reaction of adsorbed Al(CH₃)₂ with adsorbed PtF₆ to form adsorbed Al(CH₃)₂F and PtF₅ on Pt(111)
functional: harmonic transition-state theory on RPBE//rev-vdW-DF2
remark: a bond is so stretched that an adsorbate may be little more than its pieces; only an estimate, as no saddle converged; a reactant or product has no intact minimum
log10 of the reverse rate constant in s⁻¹ at 300 °C, per site at unit coverages: 1.0

reaction Ru(Cp)* + O* → Ru(cyclo[CCHCHCHCH])* + OH* on Ru(0001)
functional: harmonic transition-state theory on RPBE//rev-vdW-DF2
remark: an adsorbate's ring lies on the surface, and has nearly left its metal
log10 of the reverse rate constant in s⁻¹ at 300 °C, per site at unit coverages: 5.8

dissociation of adsorbed MoO₂I₂ into adsorbed MoO₂I and I on Mo(111)
functional: harmonic transition-state theory on r2SCAN+rVV10//rev-vdW-DF2
remark: the same calculation in rev-vdW-DF2 missed its lab check on barriers; a pose with a barely broken bond is lower; it probably has a faster way to split
log10 of the reverse rate constant in s⁻¹ at 300 °C, per site at unit coverages: 5.4

cleavage of Si₃H₈* into SiH₃SiH₂SiH₂* + H* on a TaSi₂(101̄2) slab terminated by Si and pre-covered by 3.9 N(CH₃)₂ per nm², surface cell area 1.53 nm²
functional: harmonic transition-state theory on r2SCAN+rVV10//rev-vdW-DF2
remark: the same calculation in rev-vdW-DF2 missed its lab check on clean surfaces' barriers; the surface itself rearranges; the layer rearranges into a higher form than its reference, and a lower one may exist; an adsorbed state may be short-lived
log10 of the reverse rate constant in s⁻¹ at 300 °C, per site at unit coverages: 5.6

Cl₂* -> 2 Cl* on Si-terminated NiSi₂(111)
functional: harmonic transition-state theory on RPBE//rev-vdW-DF2
remark: no saddle, as the path falls straight to the products; a reactant or product has no intact minimum
log10 of the reverse rate constant in s⁻¹ at 300 °C, per site at unit coverages: -21.2

the reaction Rh(cod)(Cp)* → Rh(cyclo[CCH2CH2CHCHCH2CH2CH])(Cp)* + H* on Rh(211), cod: 1,5-cyclooctadiene
functional: harmonic transition-state theory on RPBE//rev-vdW-DF2
remark: an adsorbate's ring lies on the surface, and has nearly left its metal
log10 of the reverse rate constant in s⁻¹ at 300 °C, per site at unit coverages: -6.5

SiI₂OC(CH₃)(CHC(CH₃)(O))(ads) → acac(ads) + SiI₂(ads) on CoSi₂(110) (Co/Si-terminated), acac: acetylacetonate
functional: harmonic transition-state theory on optB88-vdW//rev-vdW-DF2
remark: the same calculation in rev-vdW-DF2 missed its lab check on barriers; an adsorbate has partly split
log10 of the reverse rate constant in s⁻¹ at 300 °C, per site at unit coverages: 8.9

Si₂H₆* + Cl* → SiH₃SiH₂* + HCl* on Ni/Si-terminated NiSi(111) with 6.9 Cl·nm⁻² preadsorbed, surface cell area 1.16 nm²
functional: harmonic transition-state theory on optB88-vdW//rev-vdW-DF2
remark: the same calculation in rev-vdW-DF2 missed its lab check on clean surfaces' barriers; the surface itself rearranges
log10 of the reverse rate constant in s⁻¹ at 300 °C, per site at unit coverages: 1.5